{"compound": "V5Ti (100)", "space_group": "Cmmm", "system": "6.4 Å film", "method": "r2SCAN+D3(BJ)", "surface energy [J/m2]": 3.00}
{"compound": "LiLuSTe", "space_group": "P3m1", "system": "(11-20) surface, 12.2 Å film", "method": "DFT (PBEsol)", "surface energy [J/m2]": 0.60}
{"compound": "Rb3O4F (100)", "space_group": "I4/mmm", "system": "4.0 Å film", "method": "HSEsol", "remark": "doubtful: it includes the strain energy of another functional's geometry", "surface energy [J/m2]": 0.23}
{"compound": "Pt3CoFe2 (010)", "space_group": "Cmmm", "system": "17.0 Å film", "method": "SevenNet-0 (machine-learned potential)", "surface energy [J/m2]": 1.43}
{"compound": "Pt7Rh3 (100)", "space_group": "C2/m", "system": "6.9 Å film", "method": "SOGGA", "remark": "doubtful: it includes the strain energy of another functional's geometry", "surface energy [J/m2]": 2.58}
{"compound": "Ca3N2 (11-20)", "space_group": "P-3m1", "system": "9.6 Å film", "method": "PET-MAD-S 1.6 (machine-learned potential)", "surface energy [J/m2]": 1.08}
{"compound": "Bi2HgSn2 (001)", "space_group": "P-1", "system": "11.5 Å film", "method": "DFT (r2SCAN)", "surface energy [J/m2]": 0.40}
{"compound": "IrNb2Si2 (100)", "space_group": "P4/mbm", "system": "12.2 Å film", "method": "PET-OMat-S (machine-learned potential)", "surface energy [J/m2]": 2.24}
{"compound": "CaZrV2O8", "space_group": "I-4m2", "system": "(100) surface, 10.5 Å film", "method": "hybrid DFT (HSE06)", "surface energy [J/m2]": 0.43}
{"compound": "Ru3Ti2Sc (110)", "space_group": "P4/mmm", "system": "8.7 Å film", "method": "hybrid DFT (HSE06)", "remark": "doubtful: it includes the strain energy of another functional's geometry", "surface energy [J/m2]": 2.73}
{"compound": "Au3Yb (100)", "space_group": "Pmmn", "system": "9.9 Å film", "method": "BEEF-vdW", "remark": "doubtful: it includes the strain energy of another functional's geometry", "surface energy [J/m2]": 0.71}
{"compound": "FePt2Zn", "space_group": "P4/mmm", "system": "(110) surface, 3.9 Å film", "method": "WC", "remark": "doubtful: it includes the strain energy of another functional's geometry", "surface energy [J/m2]": 2.25}
{"compound": "Rb4Au2O", "space_group": "C2/m", "system": "(010) surface, 10.8 Å film", "method": "SevenNet-l3i5 (machine-learned potential)", "surface energy [J/m2]": 0.13}
{"compound": "ordered Mg0.5Cd0.5S0.5Te0.5 (11-20)", "space_group": "R3m", "system": "8.6 Å film", "method": "r2SCAN+D3(BJ)-ATM", "surface energy [J/m2]": 0.40}
{"compound": "NiCoFe2 (110)", "space_group": "Pmmm", "system": "6.1 Å film", "method": "vdW-DF2", "remark": "doubtful: it includes the strain energy of another functional's geometry", "surface energy [J/m2]": 1.75}
{"compound": "AuCaSr2 (001)", "space_group": "Pnma", "system": "10.7 Å film", "method": "MS-PBEl", "remark": "doubtful: it includes the strain energy of another functional's geometry", "surface energy [J/m2]": 0.55}